At the r²SCAN level, HfZr2Au4Sn4 (I-42m) shows a shear modulus G of 42.3 GPa, an E-modulus of 112 GPa, a ν of 0.32, a density ρ of 10.1 g/cc, an inverse volume compressibility of 104 GPa and a universal anisotropy factor AU of 0.39.
According to r²SCAN, LaCuZn (Pmma) has a shear modulus G of 16.8 GPa, an E-modulus of 46.2 GPa, a ν of 0.38, a density ρ of 6.86 g/cc, an inverse volume compressibility of 57.8 GPa and a universal anisotropy factor AU of 0.48.
At the r²SCAN level, BaTiTeO6 (P-31c) shows a shear modulus G of 41.3 GPa, an E-modulus of 108 GPa, a ν of 0.31, a density ρ of 4.98 g/cc, an inverse volume compressibility of 89.5 GPa and a universal anisotropy factor AU of 1.4.
According to r2SCAN+rVV10, La3AlVSe7 (P63, #173) has a shear modulus G of 25.4 GPa, an E-modulus of 65.8 GPa, a ν of 0.29, a density ρ of 5.69 g/cc, an inverse volume compressibility of 53.2 GPa and a universal anisotropy factor AU of 1.4.
According to r²SCAN, Cr2AlB6 (P6/mmm, #191) has a shear modulus G of 186 GPa, an E-modulus of 441 GPa, a ν of 0.19, a density ρ of 4.58 g/cc, an inverse volume compressibility of 230 GPa and a universal anisotropy factor AU of 0.44.
According to r²SCAN, ZrNiIrGa (I-4m2, #119) has a shear modulus G of 42.6 GPa, an E-modulus of 119 GPa, a ν of 0.40, a density ρ of 11.4 g/cc, an inverse volume compressibility of 191 GPa and a universal anisotropy factor AU of 7.8.
According to r²SCAN, La3Mg2Pt3In (Amm2, #38) has a shear modulus G of 28.8 GPa, an E-modulus of 77.4 GPa, a ν of 0.34, a density ρ of 9.06 g/cc, an inverse volume compressibility of 80.3 GPa and a universal anisotropy factor AU of 0.28.
According to r²SCAN, SrPd2GeAs (I4mm, #107) has a shear modulus G of 36.8 GPa, an E-modulus of 97.2 GPa, a ν of 0.32, a density ρ of 7.52 g/cc, an inverse volume compressibility of 89.6 GPa and a universal anisotropy factor AU of 0.56.
At the r2SCAN+rVV10 level, CaLa5S6 (C2/m, #12) shows a shear modulus G of 44.0 GPa, an E-modulus of 112 GPa, a ν of 0.27, a density ρ of 5.16 g/cc, an inverse volume compressibility of 82.8 GPa and a universal anisotropy factor AU of 1.9.
At the r2SCAN+rVV10 level, SbSe2 (P-3m1, #164) shows a shear modulus G of 12.6 GPa, an E-modulus of 33.6 GPa, a ν of 0.33, a density ρ of 5.83 g/cc, an inverse volume compressibility of 26.9 GPa and a universal anisotropy factor AU of 3.8.
At the r²SCAN level, TiCo4Ir (F-43m) shows a shear modulus G of 96.2 GPa, an E-modulus of 253 GPa, a ν of 0.31, a density ρ of 10.9 g/cc, an inverse volume compressibility of 228 GPa and a universal anisotropy factor AU of 0.02.
According to r2SCAN+rVV10, Ag3Hg2In3Te8 (P-4) has a shear modulus G of 13.5 GPa, an E-modulus of 36.7 GPa, a ν of 0.36, a density ρ of 6.43 g/cc, an inverse volume compressibility of 44.3 GPa and a universal anisotropy factor AU of 1.1.